At the PET-OMat-S (machine-learned potential) level, MnFe3Co2Ni2 in C222 shows a transverse speed of sound in a polycrystal of 2.832 km/s and an elastic Debye temperature of 417.8 K.
According to DFT (PBEsol), ZnYGaSe₂STe in P1 has a transverse speed of sound in a polycrystal of 1.995 km/s and an elastic Debye temperature of 223.4 K.
According to DFT (PBEsol), Ti3Cu2Al3 in P3m1 has a transverse speed of sound in a polycrystal of 3.288 km/s and an elastic Debye temperature of 439.9 K.
At the DFT (PBEsol) level, Li₂GeSe₂Te in Imm2 shows a transverse speed of sound in a polycrystal of 1.389 km/s and an elastic Debye temperature of 159.1 K.